Calculated properties

According to r2SCAN+rVV10, HfO₂ (polar orthorhombic Pca2₁) doped with Mg on 3.12% of the cation sublattice and charge-balanced by vacancies on 1.56% of O sites ((001) film at -3% biaxial strain, one quasi-random Hf31MgO63 cell) has a volumetric mass density of 10.720 g cm⁻³ and an effective polar phonon frequency of 333 cm-1.

At the optB88-vdW//rev-vdW-DF2 level, the reaction RhCl2* + H* → RhCl* + HCl* on Si-terminated MnP-type RhSi(011) (axes b < a < c) (remark: the same calculation in rev-vdW-DF2 missed its lab check; no saddle was found on the path) shows a proposed-path barrier height with the reactants adsorbed far apart as the zero of energy of 0.93 eV.

According to scalar-relativistic r2SCAN, an isolated pair of neutral K and Ca atoms (lowest electronic state found) has an energy of the highest occupied orbital at an internuclear distance of 0.5 Å of -3.35 eV, an energy of the highest occupied orbital at an internuclear distance of 0.6 Å of -4.80 eV, an energy of the highest occupied orbital at an internuclear distance of 0.7 Å of -5.61 eV, an energy of the highest occupied orbital at an internuclear distance of 0.8 Å of -4.98 eV, an energy of the highest occupied orbital at an internuclear distance of 0.9 Å of -4.30 eV and an energy of the highest occupied orbital at an internuclear distance of 1 Å of -3.85 eV.

According to PBEsol ΔSCF on r2SCAN+rVV10 geometries, a C atom (in C2F3O2; bonded to 2 O and C) of the adsorbed product of the step OH* + CF3COOH → O2CCF3* + H2O on (0001)-oriented α-Al₂O₃ with its surface hydroxylated to 15.3 bridging OH per nm² (coverage 0.73 per nm²) (remark: not checked against measurements; the product may have lower forms; less sure, as electrons probably drifted into a level that the hole pulls down) has a C 1s XPS chemical shift referenced to the C atom bonded to C and 2 O in the free CF₃COOH molecule of -3.08 eV.

At the r2SCAN level, an O atom (bonded to 3 In and 1 Ga; 2.97 Å from the defect) at an O vacancy holding one H (charge +1; as H on metal; the missing O was bonded to 2 In and 1 Ga; nearest metals Ga at 1.6 Å, In at 2.2 Å, In at 2.6 Å, In at 3.2 Å and In at 3.6 Å) in amorphous In-Ga-Zn oxide (In:Ga:Zn = 3:1:1) (remark: not checked against measurements; a learned potential made the glass; without the cell's charged background, about 0.2 eV higher per unit of positive charge; with the core hole its sign may differ) shows an initial-state O 1s core-level binding energy shift relative to the O average in the defect-free film of 1.06 eV and an initial-state O 1s core-level binding energy shift relative to the same atom in the defect-free structure of 0.20 eV.

At the LAK on r2SCAN geometries level, an In atom (bonded to 6 O at 2.14 to 2.45 Å) in amorphous indium-gallium oxide (2:1 In:Ga) (defect-free, quenched sample 2) (remark: such values missed their lab check, which had only other elements; a learned potential made the glass; the sign means little, as η is near 1) shows a C_Q(¹¹⁵In) of -175 MHz.

At the r2SCAN ΔSCF level, the Hf_Si-Hᵢ complex in alpha-quartz SiO₂ (No. 154) (charge -1, atom: Hf with 1 H at 1.90 Å and 4 O at 1.95 to 1.99 Å, part of the defect) (remark: such values missed their lab check, which had only other elements; the frozen core may make Hf's shifts 10 to 20% too large) shows a Hf 4f core-level binding energy shift relative to substitutional Hf on the Si site in charge state 0 of -1.68 eV, an initial-state component of the Hf 4f XPS chemical shift, referenced to hafnium substituting for silicon in the 0 charge state of -1.49 eV and a final-state component of the Hf 4f CLS (vs. Hf_Si with q = 0) of -0.19 eV.

At the harmonic transition-state theory on optB88-vdW//rev-vdW-DF2 level, the transfer of one N(CH₃)₂ ligand from adsorbed Al(N(CH₃)₂)2 to the Al/Ir-terminated IrAl(110) surface to leave adsorbed Al(N(CH₃)₂) (remark: the same calculation in rev-vdW-DF2 missed its lab check on barriers) shows a log10 of the forward rate constant in s⁻¹ at 200 °C of 3.1, a log10 of the forward rate constant in s⁻¹ at 300 °C of 5.1, a log10 of the forward rate constant in s⁻¹ at 400 °C of 6.4 and a log10 of the backward rate constant in site⁻¹ s⁻¹ at 300 °C and unit coverages of 9.3.